| formula | case | theory | remark | result |
|---|---|---|---|---|
| gaseous Rh(NH2)2F4 | - | ωB97X-D3(BJ) | - | permanent dipole moment 0.00 D |
| gaseous Re(C5H4NO)(CO)4 (C5H4NO has SMILES [O-]C=C1C=CC=N1) | from the P21/c crystal, 4 f.u. per primitive cell | rev-vdW-DF2 | a free molecule wasn't fully relaxed | total dipole moment 3.47 D; lowest harmonic vibrational wavenumber 48 cm⁻¹; mean distance between bonded rhenium and carbon atoms 1.969 angstrom; mean distance between bonded rhenium and oxygen atoms 2.177 angstrom; mean distance between bonded rhenium and nitrogen atoms 2.153 angstrom |
| gaseous WOF2I2 | - | ωB97X-D3(BJ) | - | permanent dipole moment 0.74 D |
| gaseous AlH((CH3)3CNH)(CH3) | - | ωB97X-D3(BJ) | - | permanent dipole moment 1.26 D |
| gaseous WH3Cl3 | - | ωB97X-D3(BJ) | - | permanent dipole moment 0.54 D |
| gaseous PtH(PH2)Cl2(CO)2 | - | ωB97X-D3(BJ) | - | permanent dipole moment 2.15 D |
| gaseous CuF(hfac) | name: fluoro(hexafluoroacetylacetonato)copper | ωB97M-V without VV10//ωB97X-D3(BJ) | - | total dipole moment 3.38 D |